At the DFT (PBE) level, Sb substituting for Te (site 1 of 2) in Cd5SSe2Te2 in R3m (16.7% Sb) (remark: doubtful: the moment doesn't fit the electron count, so bands are partly filled on this k-mesh) shows a total spin magnetic moment of the cell of 0.556 μ_B and a largest local magnetic moment (spin contribution) of 0.099 μ_B. According to DFT (r2SCAN), Y(Ba) in BaSrF4 in R-3m (sublattice concentration 1/4) (remark: doubtful) has a total spin magnetic moment of the cell of 0.119 μ_B and a largest local magnetic moment (spin contribution) of 0.003 μ_B.